Computed values

r2SCAN run on Ca₆Si₂Bi (space group Immm) finished: wavelength at the reflectance minimum = 630 nm, reflectivity at the bottom of the spectral dip = 39 %